crystal, space group, system, theory, remark, result
As2 Ba2 Mg1, Cmc2_1, -, AK13, -, calculated E_g 1.96 eV
Cr1 Cu1 Se4, P2/m, -, DFT-LDA, -, magnetic moment 0.00 Bohr magnetons per atom
CrGaNb2O8, C2/m, -, r²SCAN, -, magnetic moment 0.25 Bohr magnetons per atom
B1 Ni1 Rh2 Sc1, P4/mmm, +3% biaxial strain in the (110) plane, r²SCAN, without LO-TO splitting, highest-frequency Γ mode without LO–TO splitting 563 cm-1